Calculated properties

[mTASK] ordered SrSe₂.₅S₀.₅ (P1, No. 1) (remark: doubtful): average electron effective mass = 0.38 mₑ
[DFT-r2SCAN] HgS₂SeTeZn₃ (Pmm2, No. 25): average electron effective mass = 0.11 mₑ
[AK13] Cd5S2SeTe2 (R3m): average electron effective mass = 0.22 mₑ
[DFT-HSE06] La2Si2O7 (C2/m): average electron effective mass = 0.58 mₑ
[DFT-r2SCAN] Ag₂Se₂Sr (P-3m1, No. 164): average electron effective mass = 0.14 mₑ
[optB88-vdW] Mg₂NaP₂Rb (P4mm, No. 99): average electron effective mass = 0.19 mₑ
[DFT-r2SCAN] Ca₂LaO₆Ta (C2/m, No. 12): average electron effective mass = 0.81 mₑ
[TASK] Al₃AsGaSb₃ (R3m, No. 160): average electron effective mass = 0.13 mₑ
[TASK] Mg₃STe₂ (Cc, No. 9) (remark: doubtful): average electron effective mass = 0.39 mₑ
[rVV10] Bi₂Cl₂STe (P3m1, No. 156): average electron effective mass = 0.71 mₑ
[rVV10] Br₇IMg₂V₂ (Cm, No. 8) (remark: not the ground state; doubtful): average electron effective mass = 2.14 mₑ
[DFT-r2SCAN] S₃Se₂Sn₆Te (Cm, No. 8) (remark: doubtful: the gap is so narrow that the bands may be inverted): average electron effective mass = 0.16 mₑ